Computed values

a-SiO₂ with an OH site density of 4.1 sites/nm², MoCl5 adsorbed on a full inhibitor layer of butyltrihydroxysilane (bound by Si(nBu)(OH)3 + H* → SiC4H11O2* + H2O; 2.8 per nm²), less one molecule per cell,, 1.45 nm² supercell, gas pressure 10 Pa by transition-state theory on r²SCAN+rVV10 (remark: not checked against measurements; one patch of a glass that a learned potential made; the slab has a lower form; with estimated vibrations) → common logarithm of the fraction of sites occupied by the intact molecule at equilibrium at 400 °C, disregarding reactions -4.3